Computed values

We ran AM05 on Ga₅Sc₇Ge₆O₃₀ (space group P1, No. 1) (remark: doubtful: it includes the strain energy of another functional's geometry) and found that its Sc₂GeO₅–Ga₂GeO₅ mixing energy (C2/c endmembers as reference) is 23.63 meV/atom.